First-principles data

compound & system & method & result \\
\hline
Zn + Bi system (two neutral atoms in free space) & lowest-energy state found, separate α and β spatial orbitals & scalar-relativistic r2SCAN & expectation value of the S² operator with the atoms 0.35 Å apart 3.78; expectation value of the S² operator with the atoms 0.4 Å apart 1.76; expectation value of the S² operator with the atoms 0.45 Å apart 0.75; expectation value of the S² operator with the atoms 0.5 Å apart 0.76; expectation value of the S² operator with the atoms 0.6 Å apart 0.75; expectation value of the S² operator with the atoms 0.7 Å apart 0.75 \\
an isolated pair of neutral H and Ba atoms & lowest electronic state found, spin-unrestricted & scalar-relativistic r2SCAN & expectation value of the S² operator with the atoms 0.6 Å apart 0.76; expectation value of the S² operator with the atoms 0.7 Å apart 0.76; expectation value of the S² operator with the atoms 0.8 Å apart 0.76; expectation value of the S² operator with the atoms 0.9 Å apart 0.76; expectation value of the S² operator with the atoms 1 Å apart 0.75; expectation value of the S² operator with the atoms 1.1 Å apart 0.75 \\
Zn + Hf system (two neutral atoms in free space) & lowest-energy state found, separate α and β spatial orbitals & scalar-relativistic r2SCAN & expectation value of the S² operator with the atoms 1.4 Å apart 6.01; expectation value of the S² operator with the atoms 1.5 Å apart 6.01; expectation value of the S² operator with the atoms 1.6 Å apart 6.01; expectation value of the S² operator with the atoms 1.8 Å apart 6.01; expectation value of the S² operator with the atoms 2 Å apart 6.01; expectation value of the S² operator with the atoms 2.2 Å apart 2.28 \\
O + Pb system (two neutral atoms in free space) & lowest-energy state found, separate α and β spatial orbitals & scalar-relativistic r2SCAN & expectation value of the S² operator with the atoms 0.5 Å apart 2.01; expectation value of the S² operator with the atoms 0.6 Å apart 2.01; expectation value of the S² operator with the atoms 0.7 Å apart 2.01; expectation value of the S² operator with the atoms 0.8 Å apart 2.01; expectation value of the S² operator with the atoms 0.9 Å apart 2.01; expectation value of the S² operator with the atoms 1 Å apart 2.01 \\
an isolated pair of neutral K and W atoms & lowest electronic state found, spin-unrestricted & scalar-relativistic r2SCAN & expectation value of the S² operator with the atoms 2.2 Å apart 8.83; expectation value of the S² operator with the atoms 2.4 Å apart 8.84; expectation value of the S² operator with the atoms 2.6 Å apart 8.84; expectation value of the S² operator with the atoms 2.8 Å apart 8.86 \\
K + Hf system (two neutral atoms in free space) & lowest-energy state found, separate α and β spatial orbitals & scalar-relativistic r2SCAN & expectation value of the S² operator with the atoms 0.3 Å apart 3.76; expectation value of the S² operator with the atoms 0.35 Å apart 3.76; expectation value of the S² operator with the atoms 0.4 Å apart 3.76; expectation value of the S² operator with the atoms 0.45 Å apart 0.77; expectation value of the S² operator with the atoms 0.5 Å apart 0.77; expectation value of the S² operator with the atoms 0.6 Å apart 3.75 \\
Al + Zr system (two neutral atoms in free space) & lowest-energy state found, separate α and β spatial orbitals & scalar-relativistic r2SCAN & expectation value of the S² operator with the atoms 0.2 Å apart 3.75; expectation value of the S² operator with the atoms 0.25 Å apart 0.75; expectation value of the S² operator with the atoms 0.3 Å apart 0.75; expectation value of the S² operator with the atoms 0.35 Å apart 0.75; expectation value of the S² operator with the atoms 0.4 Å apart 0.75; expectation value of the S² operator with the atoms 0.45 Å apart 0.75 \\
He + Na system (two neutral atoms in free space) & lowest-energy state found, separate α and β spatial orbitals & scalar-relativistic r2SCAN & expectation value of the S² operator with the atoms 0.05 Å apart 0.77; expectation value of the S² operator with the atoms 0.07 Å apart 0.77; expectation value of the S² operator with the atoms 0.1 Å apart 0.76; expectation value of the S² operator with the atoms 0.125 Å apart 0.76; expectation value of the S² operator with the atoms 0.15 Å apart 0.76; expectation value of the S² operator with the atoms 0.2 Å apart 0.76 \\